Calculated properties

With PBE, we obtain for the (010) surface of NiCu2 (Immm) (5.4 Å film) (remark: doubtful) an electronic DOS in a window of about ±0.2 eV centered on the Fermi energy of 0.977 states/eV per atom.
Calculations on the (1 0 0) surface of Ru₃Ir (Imm2, No. 44) (6.7 Å film) with PET-OMAD-S (machine-learned potential) yield a surface energy per unit area of 3.63 J m⁻².